DFT results

We ran BEEF-vdW on RuVNb4 (P4/mmm, #123) and found that its density of states within about 0.2 eV of the Fermi energy is 0.934 states/eV per atom. When AuPd2Fe (P4/mmm, #123) is calculated with PBEsol+SOC, the density of states within about 0.2 eV of the Fermi energy is 0.694 states/eV per atom, the highest spin moment of any atom is 3.010 μB and the largest single-atom μ_orb (magnitude) is 0.065 μB. When the (010) facet of PtCoW (Imm2, #44) (9.2 Å thick) is calculated with LDA+SOC, the density of states within about 0.2 eV of the Fermi energy is 1.205 states/eV per atom, the highest spin moment of any atom is 1.369 μB and the largest single-atom μ_orb (magnitude) is 0.145 μB. We ran r²SCAN on the (11-20) surface of Hf3TiP4 (P3m1) (7.2 Å film) and found that its density of states within about 0.2 eV of the Fermi energy is 0.560 states/eV per atom. When the (10-11) facet of Sn2VNb4 (R-3m, #166) (8.0 Å thick) is calculated with LDA, the density of states within about 0.2 eV of the Fermi energy is 1.055 states/eV per atom, the spin polarisation of the electronic states near the Fermi level is -0.32 % and the highest spin moment of any atom is 0.531 μB. When the (100) facet of Al3Ag4 (Immm, #71) (6.1 Å thick) is calculated with r²SCAN (remark: doubtful), the density of states within about 0.2 eV of the Fermi energy is 0.383 states/eV per atom. We ran LDA on the (100) surface of BaPdSi3 (I4mm) (6.6 Å film) and found that its density of states within about 0.2 eV of the Fermi energy is 0.561 states/eV per atom. When the (11-20) facet of Hg2U (P6/mmm, #191) (10.1 Å thick) is calculated with LDA, the density of states within about 0.2 eV of the Fermi energy is 2.238 states/eV per atom, the spin polarisation of the electronic states near the Fermi level is 60.41 % and the highest spin moment of any atom is 2.540 μB. We ran HSE06 on a (100) surface slab of InPt2Ti2 (film thickness ~7 Å, plane indexed on the ordered lattice, Cu replacing the outermost Pt atoms) and found that its density of states within about 0.2 eV of the Fermi energy is 0.528 states/eV per atom, its spin polarisation of the electronic states near the Fermi level is 9.24 % and its highest spin moment of any atom is 0.918 μB. We ran r²SCAN on the (001) surface of rutile-type PdF2 (P42/mnm) (8.7 Å film) and found that its density of states within about 0.2 eV of the Fermi energy is 0.722 states/eV per atom. We ran HSE06 on a (100) surface slab of Ni4Co4Mn (film thickness ~11 Å, plane indexed on the ordered lattice, Pt replacing the outermost Ni atoms) and found that its density of states within about 0.2 eV of the Fermi energy is 0.212 states/eV per atom, its spin polarisation of the electronic states near the Fermi level is -3.80 % and its highest spin moment of any atom is 3.990 μB. We ran HISS on a (010) surface slab of WSi2C3 (film thickness ~14 Å, plane indexed on the ordered lattice, Sn replacing the outermost C atoms) and found that its density of states within about 0.2 eV of the Fermi energy is 0.202 states/eV per atom.